Simulation summary

DFT-r2SCAN gives MgHg<sub>2</sub>S<sub>3</sub> (space group Cc, no. 9) (remark: without LO-TO splitting) a maximum zone-center phonon frequency (no LO-TO splitting) of 348 cm⁻¹.